First-principles data

According to r2SCAN+U, Sr3UO6 in P21/c has an enthalpy of formation of -3.35 eV/atom. As measured, Sr3UO6 (P21) has a formation enthalpy of -3263.9 kJ/mol (298 K, from dissolution in 1.00 M HCl, solution calorimetry).
According to r²SCAN, TaNb6Al in Pm-3 has an enthalpy of formation of -0.14 eV/atom.
According to r2SCAN+rVV10, K2Cu3S2I in R-3m has an enthalpy of formation of -0.84 eV/atom.
At the r²SCAN level, MgFe3Al2Si2N8 in P-4 shows an enthalpy of formation of -0.91 eV/atom.
According to r2SCAN+rVV10, CsZnBi in P63/mmc has an enthalpy of formation of -0.38 eV/atom.
According to rev-vdW-DF2, alpha-TiNI in Pmmn has an enthalpy of formation of -1.26 eV/atom.
At the HSE06+D3 level, HgGa2Se2 in P-3m1 shows an enthalpy of formation of -0.45 eV/atom.
According to r2SCAN+rVV10, Mo2AsTe4 in P-3m1 has an enthalpy of formation of -0.26 eV/atom.
At the r2SCANh level, SnWO4 in P213 shows an enthalpy of formation of -1.96 eV/atom. As measured, SnWO4 (phase not stated) has a formation enthalpy of -1163 kJ/mol (298 K).
At the r2SCAN+rVV10 level, BiMgCdAlTe2 in P3m1 shows an enthalpy of formation of -0.50 eV/atom.
According to r2SCAN+rVV10, LaIr4Sn3Sb9 in R3 has an enthalpy of formation of -0.51 eV/atom.
At the r²SCAN level, Gd2W4O15 in P21/c shows an enthalpy of formation of -2.71 eV/atom.
According to r2SCAN+U, K5Ni2O4F in I4/mmm has an enthalpy of formation of -1.56 eV/atom.
According to r²SCAN, CoGa in P-31m has an enthalpy of formation of -0.16 eV/atom. In experiments on CoGa (B2, Pm-3m), the formation enthalpy is -71 kJ/mol, or -0.37 eV/atom.
At the r2SCAN+rVV10 level, Cs2OTe2 in Cc shows an enthalpy of formation of -1.09 eV/atom.
At the HSE06+D3 level, BaCu2O4 in Cmmm shows an enthalpy of formation of -1.22 eV/atom.